Computed values

In5Mg [P-62m], neutral B in an interstitial position (B(i)), 36-atom host supercell, In-rich regime by PET-OMAD-S (machine-learned potential) => defect formation energy 1.8 eV
β′-CdAg, neutral missing Cd atom (v(Cd)), 32-atom host supercell, Ag-rich regime by r2SCAN+D3(BJ) (remark: doubtful: it includes the strain energy of another functional's geometry) => defect formation energy 1.2 eV
Zr6CN5 [P-3m1], neutral missing N atom (v(N)) (site 2 of 3), 36-atom supercell, elemental reference states by PET-MAD-S 1.6 (machine-learned potential) => defect formation energy 3.0 eV
marcasite-type iron diphosphide, neutral missing P atom (v(P)), 24-atom host supercell, P-rich regime by DFT (PBE) => defect formation energy 3.3 eV
Ge3N4 [I-43d], neutral F interstitial, 28-atom cell, Ge-rich by DFT (PBE) => defect formation energy 1.1 eV
SiC [Cmmm], neutral C-on-Si antisite, 28-atom cell, C-rich by PET-MAD-S 1.6+D3(BJ) (machine-learned potential) => defect formation energy 2.1 eV
WTaS4 [P-6m2], neutral missing W atom (v(W)), 24-atom supercell, elemental reference states by PET-OMat-S (machine-learned potential) (remark: doubtful: it includes the strain energy of another functional's geometry) => defect formation energy 6.1 eV
Al3InSc2N6 [Amm2], neutral missing Sc atom (v(Sc)) (site 1 of 2), 24-atom supercell, elemental reference states by revPBE (remark: doubtful: it includes the strain energy of another functional's geometry) => defect formation energy 8.3 eV
HfZrN2 [P-3m1], neutral N vacancy (next to 3 Hf and 3 Zr), 32-atom cell, from the pure elements by DFT (PBE) (remark: doubtful: it includes the strain energy of another functional's geometry) => defect formation energy 3.5 eV
ytterbium [Fm-3m], neutral monovacancy (v(Yb)), 27-atom supercell, elemental reference states by DFT (PBEsol) => defect formation energy 1.2 eV
B2AsSb [R3m], neutral missing B atom (v(B)) (next to 3 As and 1 Sb), 28-atom supercell, elemental reference states by SevenNet-0 (machine-learned potential) => defect formation energy 0.3 eV
AlGa5P3As3 [Pm], neutral missing As atom (v(As)) (site 2 of 3), 24-atom supercell, elemental reference states by MACE-MPA-0 (machine-learned potential) => defect formation energy 2.8 eV
SnCu4P10 [R3m], neutral missing Cu atom (v(Cu)) (3-fold site), 30-atom supercell, elemental reference states by PET-MAD-S 1.6 (machine-learned potential) => defect formation energy 1.1 eV
GaInNAs [R3m], neutral missing In atom (v(In)), 28-atom supercell, elemental reference states by PET-OMat-S (machine-learned potential) => defect formation energy 3.4 eV
ruthenium tribromide [P63/mcm], neutral missing Ru atom (v(Ru)), +1.2% biaxial (0001) strain, 24-atom supercell, Br-rich conditions by rev-vdW-DF2 => defect formation energy -0.9 eV
NbTiSi4 [F222], neutral Ti-on-Nb antisite defect (Ti(Nb)), 36-atom supercell, elemental reference states by rVV10 (remark: doubtful: it includes the strain energy of another functional's geometry) => defect formation energy -0.2 eV
PtTi2Ba4O10 [Cmce], neutral missing Ti atom (v(Ti)), 34-atom supercell, elemental reference states by r2SCAN+rVV10 (remark: doubtful: it includes the strain energy of another functional's geometry) => defect formation energy 13.7 eV
Sn2Si4CGe5 [P1], neutral Sn interstitial (Sn(i)), 24-atom supercell, elemental reference states by PET-OMAD-S (machine-learned potential) => defect formation energy 2.5 eV
InAg3 [Cmmm], neutral Ag interstitial (Ag(i)), +0.5% biaxial (110) strain, 32-atom supercell, In-rich conditions by DFT (r2SCAN) (remark: doubtful: it includes the strain energy of another functional's geometry) => defect formation energy 2.8 eV
Zr3CN2 [P-3m1], neutral missing Zr atom (v(Zr)) (site 3 of 3), 36-atom supercell, elemental reference states by AM05 (remark: doubtful: it includes the strain energy of another functional's geometry) => defect formation energy 3.9 eV
RhLi [P-6m2], neutral Li interstitial (Li(i)), 36-atom host supercell, Li-rich regime by TPSS (remark: doubtful: it includes the strain energy of another functional's geometry) => defect formation energy 1.3 eV
PtPdGe [P1], neutral missing Pt atom (v(Pt)) (site 2 of 3), 27-atom supercell, elemental reference states by PET-OMat-S (machine-learned potential) => defect formation energy 0.5 eV
WMoN2 [Pmm2], neutral Mo vacancy (site 1 of 2), 32-atom cell, from the pure elements by DFT (r2SCAN) (remark: doubtful: it includes the strain energy of another functional's geometry) => defect formation energy -1.2 eV
ordered Hf0.25Zr0.75O2 [Immm], neutral missing O atom (v(O)) (site 3 of 3), 24-atom supercell, elemental reference states by WC (remark: doubtful: it includes the strain energy of another functional's geometry) => defect formation energy 6.9 eV